Calculations on oxygen interstitial close to the amorphous ZrO2/amorphous Al2O3 interface (5.3 Å into amorphous ZrO2 from interface 1, bonded to 1 O + 2 Zr at charge +2 and to 3 Zr at charge -2) with r²SCAN (remark: one site in one model; a metastable level in HSE06; not converged with the cell's size; its depth differs with its charge; the same calculation in HSE06 missed its lab check) yield a (0/-1) charge transition level above the VBM of amorphous ZrO2 of 1.57 eV.